Within LAK on r2SCAN geometries, a Ga atom (bonded to 4 O; 3.29 Å from the defect) at interstitial H (charge -1; as H on metal; nearest metals Ga at 1.6 Å, Ga at 2.3 Å, Ga at 2.4 Å, Ga at 2.8 Å and Ga at 3.0 Å) in amorphous In-Ga oxide (In:Ga = 1:5) (remark: such values missed their lab check; a learned potential made the glass; usually not the lowest form at this charge) is found to have a gallium-71 quadrupolar coupling C_Q of 24.9 MHz.

Y,F-codoped polar orthorhombic Hf$_{0.5}$Zr$_{0.5}$O$_{2}$ (Pca2₁) with Y on 12.5% of cation sites and F on 6.25% of anion sites (at zero stress, one Hf$_{14}$Zr$_{14}$Y$_{4}$O$_{60}$F$_{4}$ SQS realization, spatially uniform switching, roles of polar and spacer layers exchanged) was studied in DFT (LDA) (remark: the same calculation in r2SCAN+rVV10 missed its lab check; real films switch at far lower fields), where its ideal coercive field from the steepest point of the switching energy profile, forward equals 10.8 MV/cm and its intrinsic coercive field from the maximum slope of the switching path, backward equals 4.2 MV/cm.

Within DFT (PBEsol), the band of the O-H stretch of hydrogen-bonded OH bonded to Hf and Si (one mode per cell) at the reacting site after the step O-H* + HfI4 → O-HfI3* + HI on SiO$_{2}$(101) (α-cristobalite, 4.9 single silanols/nm²) (cell covering 1.6 square nanometres) (remark: such values missed their lab check in r2SCAN+rVV10; the product may have lower forms) is found to have a harmonic vibrational wavenumber ν̃ of 3183 cm-1.

Within DFT (r2SCAN), a Mg–C defect pair (Mg$_{C}$–C$_{i}$) in cubic diamond (carbon) (charge -2, C1 but nearly Cs symmetry, further mode above the host's phonon bands: the 5th highest of 5 calculated, largest on a C with 4 C as neighbours) (remark: the defect has a further local mode, which wasn't calculated) is found to have an ω$_{harm}$ of 1392 cm-1.

Within rev-vdW-DF2//r2SCAN+rVV10, the reaction Al* + F* + Hacnac(g) → Al(acnac)* + HF(g) (acnac = 4-iminopent-2-en-2-olate) at the added Al atom (originally bonded to 5 F) on α-AlF3(01-12) with one added AlF3 unit (1.92 nm² cell) (remark: not checked against measurements; a state may be metastable) is found to have a reaction energy ΔE for taking up the ligand of -0.47 eV.

polar orthorhombic HfO$_{2}$ (space group 29) with a cation-site Ce fraction of 12.5% ((001) film, -2% biaxial strain, Hf$_{28}$Ce$_{4}$O$_{64}$ SQS cell, homogeneous polarization switching via the tetragonal phase) was studied in r2SCAN+rVV10, where its mean anion travel with respect to the cation sublattice equals 0.559 Å and its effective charge of an anion over its travel equals -2.01 e.

Within r2SCAN+rVV10, the band of the free N-H stretch of hydrogen-bonded NH2 bonded to Hf and Si (the lower in wavenumber of 2 such; one mode per cell) at the reacting site after the step N-HfCl(NH2)2* + NH3 → N-Hf(NH2)3* + HCl (earlier: HfCl4 binds at N-H and loses Cl as HCl, then NH3 replaces the grafted group's Cl with NH2, releasing HCl (twice)) on (0001) face of beta-Si$_{3}$N$_{4}$ carrying 6.0 NH$_{2}$ sites and 6.0 NH sites per nm² (cell covering 1.5 square nanometres) (remark: such values missed their lab check in r2SCAN+rVV10; the product may have lower forms) is found to have a harmonic vibrational wavenumber ν̃ of 3474 cm-1 and a harmonic frequency with H replaced by D of 2542 cm-1.

Within r2SCAN on r2SCAN+rVV10 geometries, a C atom (bonded to 3 H and Si; one of 3 alike) of intact adsorbed SiHMe3 on bare monoclinic HfO2(-111) (coverage 0.76 per nm²) is found to have a Bader charge on C in the ground state of -0.76 e, a Bader charge on C in the core-hole state, including the charge of the hole of -1.42 e, a ΔN$_{Bader}$ of the adsorbate (core-hole state minus ground state, overestimates charge transfer) of 0.09 and a CLS_max − CLS_min for C 1s over like atoms (initial state) of 0.31 eV.

Within DFT (r2SCAN), an In atom (bonded to 6 O; 3.63 Å from the defect) at an O vacancy (charge 0; the missing O was bonded to 2 In and 1 Ga; nearest metals In at 1.5 Å, In at 1.8 Å, Ga at 2.2 Å, In at 3.6 Å and Ga at 3.7 Å) in a-InGaZnO (In:Ga:Zn = 3:2:1) (remark: such values missed their lab check, which had only other elements; a learned potential made the glass; the structure isn't a minimum in HSE06) is found to have a C_Q(¹¹⁵In) of -194 MHz and an asymmetry η$_{Q}$ of the quadrupole coupling tensor of 0.22.

Within transition-state theory on RPBE with PBEsol's prefactor, a lone Fe adatom on stepped Hf(0001) at the B step (triangular microfacet) (remark: the same calculation in r2SCAN+rVV10 missed its lab check on barriers; the adatom is metastable, as it's lower once it enters or rearranges the surface; functionals disagree on its spin) is found to have a hopping rate per path for step descent at 25 °C of 2.9e-08 s⁻¹, a hopping rate per path for step descent at 100 °C of 0.00032 s⁻¹, a hopping rate per path for step descent at 250 °C of 13 s⁻¹ and a hopping rate per path for step descent at 400 °C of 4600 s⁻¹.

The reaction Si-CH3 + HBr → Si-Br + CH4 of one molecule with one Si-CH3 bond in amorphous Si$_{40}$C$_{44}$H$_{60}$ (SiC:H, [H] = 42 at.%) (at one 1.88 Å bond picked for a low transition state, with the attacked Si bonded to 4 C, and the leaving C to 3 H and 1 Si at angles of 106°, 108° and 120° to the bond, in the product) was studied in r2SCAN+rVV10 (remark: the glass is a bond-switching model), where its r(Si_attacked–Br_molecule) equals 2.28 Å.

Within ωB97M-V//ωB97X-D3(BJ), gaseous Mn(CO)(NCMe) (name: (acetonitrile)(carbonyl)manganese) (remark: not checked against measurements; spin-contaminated) is found to have an EA_adiab of 0.75 eV.

A Ga–vacancy defect pair (Ga$_{As}$–Va$_{As}$) in zinc-blende gallium arsenide (spin-1/2 center with charge 0 and roughly C1 symmetry) was studied in DD-PBE0 on HSE06 geometries, where its total net spin on arsenic atoms equals 0.37 electrons and its total net spin on gallium atoms equals 0.62 electrons.

Within r2SCAN+rVV10//rev-vdW-DF2, the reaction Ir(EtCp)(CO)2* → Ir(CO)2* + (EtCp)* on Ir(111) precovered with 1.9 (EtCp) per nm² (1.61 nm² of surface per periodic cell) (remark: the same calculation in rev-vdW-DF2 missed its lab check on clean surfaces' barriers; the barrier may be too high, as the path starts above the reactants' lowest state) is found to have a transition-state energy referenced to the vapour-phase reactant of -2.76 eV and a change in apparent activation energy relative to the clean surface, both measured from the gas phase of 1.04 eV.

Within DFT (PBEsol), the molybdenum impurity atom on the (111) facet of rhodium (Rh) (Fm$\bar{3}$m, #225) (vicinal (332) face without reconstruction, 12.3 Å terraces separated by close-packed B ledges (triangular microfacets), one Mo solute per 8.0 Å of ledge, incorporated in place of an edge Rh atom) (remark: converged only to about 0.04 eV) is found to have a ΔΦ relative to the clean surface of -0.01 eV.

Within binary-encounter-Bethe (BEB) theory on G0W0 levels//ωB97X-D3(BJ), gaseous TeH(CF3) (name: hydrido(trifluoromethyl)tellurium) (remark: not checked against measurements) is found to have an electron energy at the peak of the ionisation cross section of 84 eV.